DFT results

At the r2SCAN+U level, GaVO3 in P21/m shows a ∂Eg/∂p of -10.4 meV/GPa, a calculated hydrostatic deformation potential of the gap (dE_g/dlnV) of 1.02 eV, a calculated volume deformation potential of the minimum direct band gap of 0.90 eV, a slope of ln(magnetic moment) vs. ln(volume) of 0.19 and a bulk modulus B of 98.0 GPa.
According to HSE06, La2NS in C2/m has a calculated energy band gap of 0.00 eV.
At the r2SCAN level, RbLi2(OH)3 in P21/m shows a calculated energy band gap of 5.34 eV.
At the HSE06 level, Ba2Cu3O6 in P2/m shows a calculated energy band gap of 1.66 eV.
According to r2SCAN, ScZrPt4Ga2 in P-6m2 has a mean atomic volume of 17.1 Å³/atom.
According to r2SCAN, MgPd2Au8 in Immm has a reflectivity (450 nm) of 51 %, a reflectivity (550 nm) of 55 %, a reflectivity (633 nm) of 58 % and a reflectivity (650 nm) of 59 %.
At the r2SCAN level, LaCo3Cu2 in P6/mmm shows an enthalpy of formation of -0.04 eV/atom.
At the r2SCAN shifted to the HSE06 gap+SOC level, KPb2Cl5 in P21/c shows a b-axis refractive index at 589 nm of 2.13, an index of refraction at 589 nm for light polarized 25° from the c-axis of 2.14 and a refractive index at 589 nm for light polarized at 25° to a of 2.15.